Simulation summary

According to r2SCAN+rVV10, a gain peak (mostly the antisymmetric deformation of CH3 bonded to Si) in the infrared difference spectrum (after less before, reacting groups only, field normal to the surface, 20 cm-1 line width) of the step O-H* + SiMe3Cl → O-SiMe2Cl* + CH4 on hydroxylated α-cristobalite SiO2(101) (single silanols, 4.9 OH/nm²) (1.6 nm² per periodic cell) (remark: such values missed their lab check in r2SCAN+rVV10; the product may have lower forms) has a harmonic vibrational frequency of 1443 cm⁻¹.
At the PBE0-D3(BJ)//ωB97X-D3(BJ) level, Co(CO)2(NO) + SiH2Cl2 → CoH(SiHCl2)(CO)2(NO) (gas phase, oxidative addition) (remark: the same calculation in ωB97M-V missed its lab check on activation energies; the saddle lies below the product; spin-contaminated; part of the path wasn't followed, so the barrier may be higher) shows a ΔH‡(298 K) from separated reactants on the singlet surface of -57.3 kJ mol⁻¹.
According to r2SCAN meta-GGA, an O atom (bonded to 3 In and 1 Ga; 3.22 Å from the defect) at interstitial H (charge -1; as H on metal; nearest metals In at 1.8 Å, In at 2.0 Å, Ga at 2.8 Å, In at 3.0 Å and Ga at 3.1 Å) in amorphous In-Ga oxide (In:Ga = 3:1) (remark: such values missed their lab check; a learned potential made the glass; usually not the lowest form at this charge) has a ¹⁷O quadrupolar coupling constant C_Q of 1.64 MHz and an asymmetry parameter of the nuclear quadrupole interaction of 0.40.
At the PBE0-D3(BJ)/SMD//B3LYP-D4 level, Si-H scission by H2O (aq., SiH2(GeH3)-H cluster for SiGe) (extra explicit H2O: 3, medium: pure water, mechanism: direct with no adduct) (remark: this method missed its lab check) shows a ΔGRC relative to isolated reactants (T = 25 °C) of 21.5 kJ mol⁻¹, a Gibbs free energy of activation for Si–O bond formation, Si–H bond cleavage and 4 H transfers at 25 °C relative to the separated reactants of 120.0 kJ mol⁻¹ and a Gibbs energy ΔG of the post-reactive complex relative to the reactants at infinite separation (25 °C) of -28.6 kJ mol⁻¹.
According to DD-PBE0, interstitial H in amorphous InGaZnO4 (cooled at 270 K/ps) (remark: a learned potential made the glass; not checked against measurements; in r2SCAN it would probably ionise first at some sites) has a standard deviation of the easiest single hop's barrier height over sites, for H hopping from metal to metal in charge state -1 of 0.35 eV.
At the r2SCAN meta-GGA level, a Zn atom (bonded to 4 O at 1.90 to 2.05 Å) in amorphous multicomponent oxide with In, Ga and Zn cations in a mole ratio of 1:1:4 (quenched sample no. 4, free of defects) (remark: such values missed their lab check; a learned potential made the glass) shows a ⁶⁷Zn NQCC (C_Q) of 18.5 MHz and an asymmetry parameter of the nuclear quadrupole interaction of 0.68.
According to HSE06-D3(BJ)//r2SCAN+rVV10, the reaction Zr(CH3)* + 3 F* → Zr vacancy + ZrF3(CH3)(g) at a top Zr atom (originally bonded to 6 F) on β-ZrF4 (100) surface (1.54 nm² slab cell) (remark: not checked against measurements) has a ΔE_des of the etch product of 3.10 eV.
At the DFT (PBEsol) level, interstitial F at the metastable form of the coincidence interface of Al-terminated θ-CuAl2(001) with Ta-terminated WC-type TaN(0001) (Γ = 1/1.08 atoms/nm², 3:15 interface supercell, twisted by 15°, TaN lattice strained 0.1% and -3.7%) (remark: not checked against measurements; an idealized interface, with no sites tried inside the TaN; the clean interface may be only metastable) shows a minimum segregation energy over all sites, referenced to an interstitial site in bulk CuAl2 (negative = attractive) of -0.77 eV.
At the HSE06 on r2SCAN+rVV10 geometries level, scandium- and fluorine-doped ZrO2 in the nonpolar Pbcn o-phase (12.5% of cation sites and 6.25% of anion sites, respectively) (zero stress, one Zr28Sc4O60F4 special quasirandom structure (SQS)) (remark: not checked against measurements) shows a highest occupied level relative to that of the polar Pca2_1 phase, aligned at the anions of -0.28 eV and a conduction-band-minimum shift from the polar Pca21 phase's value, anion-aligned of 0.28 eV.
At the r2SCAN+rVV10 level, the reaction Si-H* + MoCl5 → Si-MoCl4* + HCl (ligand exchange on a hydrogen-ended surface) on H-saturated Si(100)-(2×1) dimer surface, one H per dimer atom (in-plane supercell area 1.18 nm²) (remark: not checked against measurements) shows an activation energy from the adsorbed state of 0.74 eV, a ΔE‡ measured from the infinitely separated reactants of 0.02 eV, a reverse activation energy from the adsorbed products of 0.48 eV and an Ea,overall incl. desorption (largest energy increase from any state to a later one) of 0.74 eV.
At the r2SCAN+rVV10 level, the reaction HfCp(NMe2)3 → C11H22HfN3* + H* (by C-H scission; HfCp(NMe2)3 = (cyclopentadienyl)tris(dimethylamido)hafnium) at a full inhibitor layer of 3-hexyne (bound by hexyne → C6H9* + ½ H2; 3.4 per nm²) on bare tungsten(110) (in-plane cell area 1.48 nm²) shows a q_Bader of the reacting W atom at the transition state of 0.13 e, a q_Bader of the reacting C atom at the transition state of 0.41 e and a q_Bader of the reacting H atom at the transition state of -0.33 e.
According to optB88-vdW//r2SCAN+rVV10, (1-ethyl-1,4-cyclohexadiene)(ethylbenzene)ruthenium adsorbed on a full inhibitor layer of trimethoxy(propyl)silane (bound by Si(nPr)(OMe)3 → SiC5H13O2* + CH3O*; 1.7 per nm²), less one molecule per cell, on bare TiN(100) (1.78 nm² cell) (remark: not checked against measurements) has a molecular adsorption energy, E(surface + molecule) − E(surface) − E(molecule) of -1.35 eV.
At the r2SCAN+rVV10 level, layered hexagonal phase of Al0.67Sc0.33N with a lanthanum cation fraction of 8.33%, constrained to stay flat (+3% biaxial strain relative to the wurtzite phase's (0001) plane, one Al28Sc16La4N48 SQS cell) shows a mean Bader charge on Al atoms of 2.50 e, a mean Bader charge on Sc atoms of 1.87 e, a mean Bader charge on La atoms of 1.75 e and a mean Bader charge on N atoms of -2.23 e.
According to CCSD(T)//ωB97X-D3(BJ), gaseous AlMe2(OEt) (name: ethoxodimethylaluminium) (remark: not checked against measurements) has a vertical IE of 9.88 eV and an AIE of 9.05 eV.
At the r2SCAN-D4//ωB97X-D3(BJ) level, the gas-phase protolysis Mo(CH2CHCH2)Cp(CO)2 + HCOOH → Mo(HCOO)Cp(CO)2 + CH3CHCH2 (remark: the same calculation in ωB97M-V missed its lab check on transition metals' reaction enthalpies) shows a molar reaction enthalpy ΔrH at T = 298 K of -10.3 kJ mol⁻¹.
According to r2SCAN+rVV10//rev-vdW-DF2, niobium pentabromide (Pnma) (remark: not checked against measurements) has a ΔfH at T = 298 K, harmonic, referenced to Nb(s) + Br2(g) at p(Br2) = 1 bar of -1.250 eV/atom.